Simulation summary

formula  space group  system  theory  calculated electronic band gap [eV]
Ba3Zn2P4  C2/m  (010) surface, 8.6 Å film  HSE03  0.48